Task: estimate the HSE result for HfNbWC2 (space group R3m).
Answer: E$_{form}$ -0.59 eV/atom

Q: What does AM05 give for AgCuZnPbTe4 (space group I-4) (remark: doubtful: it includes the strain energy of another functional's geometry)?
A: The E$_{form}$ is -0.13 eV/atom.

Q: What does r²SCAN-L give for V5Pt3 (space group P-4m2)?
A: The E$_{form}$ is -0.40 eV/atom.

Task: estimate the DFT-LDA result for LiScAuAl (space group F-43m).
Answer: E$_{form}$ -0.75 eV/atom

Q: What does HSE give for Y$_{2}$CSe (space group P6$_{3}$/mmc)?
A: The E$_{form}$ is -1.37 eV/atom.

Q: What does r²SCAN+D4 give for Zn$_{6}$Se$_{5}$O (space group Pm) (remark: doubtful: it includes the strain energy of another functional's geometry)?
A: The E$_{form}$ is -0.88 eV/atom.

Q: What does HSE give for ScMoN$_{3}$ (space group Pmc2$_{1}$)?
A: The E$_{form}$ is -0.79 eV/atom.

Task: estimate the r²SCAN+D4 result for CsRbTlInO4 (space group P2/m).
Answer: E$_{form}$ -1.42 eV/atom

Q: What does r²SCAN give for MoWSe$_{2}$Te$_{2}$ (space group P3m1) (remark: doubtful: it includes the strain energy of another functional's geometry)?
A: The E$_{form}$ is -0.41 eV/atom.

Q: What does DFT-LDA give for HfIrGa5 (space group P4/mmm)?
A: The E$_{form}$ is -0.43 eV/atom.

Task: estimate the HSE result for YRu$_{2}$Cu$_{2}$C (space group P4/mmm).
Answer: E$_{form}$ -0.14 eV/atom

Task: estimate the HSE result for Cd$_{2}$STe (space group I4$_{1}$/amd).
Answer: E$_{form}$ -0.47 eV/atom